{"compound": "MgGeCS", "space_group": "Pmm2", "system": "neutral v_{Ge}, 32-atom cell", "method": "r²SCAN", "remark": "doubtful", "maximum local spin moment [μB]": 0.725}
{"compound": "MnP-type PtSi(0 0 1) surface", "system": "8.9 Å film", "method": "PBE", "WF [eV]": 4.79, "measured": "PtSi (Pnma): work function 5.4 eV (300 K)"}
{"compound": "3R-MoS2", "space_group": "R3m", "system": "sheet, 1 layer", "method": "revPBE", "CBM depth below vacuum [eV]": 4.04, "measured": "MoS2 (P63/mmc): electron affinity 4 eV"}
{"compound": "In", "space_group": "Im3̄m", "system": "Bi_{In}, 1 in 32", "method": "vdW-DF-cx", "remark": "doubtful: it includes the strain energy of another functional's geometry", "substitution energy E_sub [eV]": 0.02}
{"compound": "TiW₂SnS₈ (titanium tungsten tin sulfide)", "space_group": "C2/m", "method": "LDA", "DOS within ~0.4 eV of EF [states/eV per atom]": 0.421}
{"compound": "HgZnSSe", "space_group": "P3m1", "system": "(11-20) surface, 6.1 Å film", "method": "HSE06@PBE", "theoretical minimum direct band gap [eV]": 2.550}
{"compound": "Si₄CGe₃", "space_group": "Cm", "system": "neutral Cuᵢ, 32-atom cell, from the pure elements", "method": "PET-OMat-S (machine-learned potential)", "energy of formation [eV]": 0.40}
{"compound": "GeSi₄C", "space_group": "Imm2", "method": "MS2", "DOS within ~0.2 eV of EF [states/eV per atom]": 0.018}
{"compound": "Al₂NP(112̄0) surface", "space_group": "P3m1", "system": "7.0 Å film", "method": "HSE06", "theoretical band gap Eg [eV]": 2.39}
{"compound": "Ga₂NP", "space_group": "R3m", "system": "neutral Ga_{P}, 28-atom cell, from the pure elements", "method": "PBE", "energy of formation [eV]": 2.16}
{"compound": "SrMgSe₂ (strontium magnesium selenide)", "space_group": "P4/mmm", "method": "HSE06@PBE", "theoretical minimum direct band gap [eV]": 1.760}
{"compound": "ScVS2Se2", "space_group": "P3m1", "system": "neutral S-on-Se antisite (next to 3 Sc), 24-atom cell, from the pure elements", "method": "MACE-MPA-0 (machine-learned potential)", "remark": "doubtful: it includes the strain energy of another functional's geometry", "energy of formation [eV]": -0.12}